Computed values

monoclinic ScCr₂Zn (No. 5); r²SCAN; largest atomic moment 3.24 μB; magnetisation 0.00 T; size of the spin polarisation at Fermi level 0.00 %; lead of parallel spins over the best other order -503 meV per magnetic atom
TaMoO4 (I41md); HSE06; largest atomic moment 1.61 μB; magnetisation 0.00 T; lead of parallel spins over the best other order -36 meV per magnetic atom
tetragonal CuCo₂O₄ (No. 141); r²SCAN; largest atomic moment 0.52 μB; magnetisation 0.00 T
rhombohedral Fe₂AlVO₆ (No. 146); r2SCAN+U; largest atomic moment 3.92 μB; magnetisation 0.95 T; lead of parallel spins over the best other order -129 meV per magnetic atom
ZrVGe2 (Pbam); r²SCAN (remark: the magnetic order is undecided); largest atomic moment 1.06 μB; magnetisation 0.00 T; size of the spin polarisation at Fermi level 0.00 %
orthorhombic VMo₂Cr (No. 67); r²SCAN; largest atomic moment 2.71 μB; magnetisation 0.00 T; size of the spin polarisation at Fermi level 0.00 %
Cr5Ge (P-3m1); r²SCAN; largest atomic moment 2.87 μB; magnetisation 0.00 T; size of the spin polarisation at Fermi level 0.00 %
rhombohedral Ti₃V₂Os₃ (No. 166); OFR2; largest atomic moment 0.86 μB; magnetisation 0.00 T; size of the spin polarisation at Fermi level 0.00 %; lead of parallel spins over the best other order -106 meV per magnetic atom